First-principles data

Q: What does r²SCAN give for Ag1 Pt4 Sn3 Sr2 [P-4m2]?
A: The V/N is 23 Å³ per atom.